Formula  Symmetry  System  Functional  Mean atomic volume [Å³ per atom]
CdZn4S3Te2  R3m  -0.75% biaxial strain in the (11-20) plane  DFT-PBEsol  23.5